DFT results

1. Pb₂Al₂O₅ (space group Immm): DFT (PBEsol) effective mass of electrons 0.68 m0
2. Nb₄Al₃ (space group P6/mmm): mBEEF E_form -0.30 eV/atom
3. RuCo3GeSi3 (space group R3): DFT (LDA) E_form -0.59 eV/atom
4. ScAsSeTe2 (space group R-3m), on the lattice of ScSbSeTe2: r2SCAN+D3(BJ) average nearest-neighbour interatomic distance 2.848 Å, mean As-site bond distance (CN = 6) 2.854 Å
5. MnFe₂Cd (space group P4/mmm): DFT (LDA) electronic DOS in a window of about ±0.2 eV centered on the Fermi energy 1.090 states/eV per atom, mean Fermi speed 2.731 10⁵ m/s, spin polarisation near the Fermi level 10.43 %, maximum local spin moment 2.293 Bohr magnetons
6. Ta₂Ni₃PdAu₂ (space group Ibam), ordering with Ibam symmetry, 50% of pairs unlike: DFT (r2SCAN) crystallographic density D_x 15.07 g/cm^3, average nearest-neighbour interatomic distance 2.669 Å, lattice parameter a 5.582 Å, length of lattice vector b 11.08 Å, cell length c 7.404 Å
7. RbKCdO₂ (space group I4mm): mBEEF effective mass of electrons 0.74 m0
8. NbW₃S₅Te₃ (space group P3m1), (0001) in-plane biaxial strain of -1.5%: r2SCAN+D3(BJ) strain perpendicular to the (0001) plane 0.610 %
9. Ti6CoS2 (space group P-62m): DFT (r2SCAN) lattice parameter a 6.729 Å, cell length c 3.303 Å, crystallographic density D_x 5.260 g/cm^3, average nearest-neighbour interatomic distance 2.492 Å, shortest Co–neighbor distance in the first coordination shell 2.372 Å, longest Co–X distance (X = first-shell neighbor) 2.372 Å
10. Cd2SnSiAs4 (space group Ama2): PET-OMAD-S (machine-learned potential) VRH shear modulus G 23.69 GPa, E_Hill 62.37 GPa, maximum phonon frequency at Γ (simulation cell) 416.4 cm^-1, energy relative to the I4̄ ordering 28.48 meV/atom, Poisson's ratio from the Hill-averaged bulk and shear moduli 0.317, polycrystalline P-wave velocity 4.053 km/s
11. BaMgAu (space group P-62m), +1.5% uniaxial strain along [11-20]: DFT (r2SCAN) total energy per atom referenced to zero strain -1.630 meV/atom, uniaxial stress (tension positive) -0.455 GPa
12. In₃TiSn₂O₆ (space group C2/c): DFT (PBEsol) magnetic moment 0.05 μB/atom
13. BaMoPO₆ (space group P312): DFT (r2SCAN) lattice parameter a 5.009 Å, cell length c 5.663 Å, crystallographic density D_x 4.861 g/cm^3, average nearest-neighbour interatomic distance 1.855 Å
14. IrCo₂Ni₂Al₅ (space group R3m): DFT (PBEsol) electronic DOS in a window of about ±0.2 eV centered on the Fermi energy 0.556 states/eV per atom, spin polarisation near the Fermi level -26.18 %, maximum local spin moment 0.634 Bohr magnetons
15. Y₃Sc₂GaN₆ (space group Pmm2): hybrid DFT (HSE06) average volume per atom 12.7 Å³/atom
16. V₃Fe₂ (space group C2/m): hybrid DFT (HSE06) average volume per atom 11.7 Å³/atom
17. Ga2F3 (space group C2/m): DFT (PBEsol) (remark: doubtful) hole conductivity effective mass (directional harmonic mean) 2.135 m0
18. Sr₂Mo₂CP₂ (space group C2/m), (100) in-plane biaxial strain of -1%: DFT (r2SCAN) lattice parameter a 11.59 Å, length of lattice vector b 3.870 Å, cell length c 7.238 Å, crystallographic density D_x 5.254 g/cm^3, average nearest-neighbour interatomic distance 2.340 Å, shortest Sr–neighbor distance in the first coordination shell 2.812 Å
19. Ag₆AsPTe₈ (space group Pm): DFT (PBEsol) theoretical band gap 0.00 eV
20. MnP-type ZrTe (space group Pnma), at 1 GPa: DFT (r2SCAN) longest Te–X distance (X = first-shell neighbor) 3.078 Å, dilatation ΔV/V -1.079 %
21. CoPd₅Ni₆ (space group Pmm2): EAM (force field) softest optical mode frequency at q = 0 (negative if unstable) 40.01 cm^-1
22. Ni₃Ag₆InSb (space group Cm), uniaxially strained by +1% along [010]: DFT (PBEsol) electronic DOS in a window of about ±0.4 eV centered on the Fermi energy 0.524 states/eV per atom, total energy per atom referenced to zero strain 0.216 meV/atom, uniaxial stress (tension positive) 0.343 GPa
23. C₇H₄BrNSe (space group P2₁): HSE06+D3 average volume per atom 13.6 Å³/atom
24. Hf₆IrCo (space group I4/mmm): DFT (PBEsol) electronic DOS in a window of about ±0.2 eV centered on the Fermi energy 0.960 states/eV per atom, spin polarisation near the Fermi level -9.72 %, maximum local spin moment 0.867 Bohr magnetons